With HSE06-D3(BJ)//r2SCAN+rVV10, we obtain for the reaction O-H* + HfCp(NMe2)3 → O-Hf(NMe2)3* + CpH (HfCp(NMe2)3 = (cyclopentadienyl)tris(dimethylamido)hafnium) on model of the native oxide film on cobalt, wurtzite CoO(0001) with bridging OH at a surface density of 5.7 nm⁻² (1.40 nm² periodic slab model) (remark: not checked against measurements) a ΔE_rxn (separated reactants → adsorbed products) of -1.87 eV, a reaction energy including product desorption, relative to the separated reactants of -1.40 eV and a product desorption energy of 0.48 eV. With r2SCAN+rVV10, we obtain for the reaction Ru(EtCp)(dmpd) → C14H19Ru* + H* (by C-H scission; Ru(EtCp)(dmpd) = (2,4-dimethylpentadienyl)(ethylcyclopentadienyl)ruthenium) at a full inhibitor layer of 3-hexyne (bound by hexyne → C6H9* + ½ H2; 2.7 per nm²) on Cu (111), bare (1.48 nm² periodic slab model) (remark: not checked against measurements; a product has no bond to the surface, and might desorb; the inhibitors move aside, over an unknown barrier) a ΔE_rxn (separated reactants → adsorbed products) of 0.62 eV.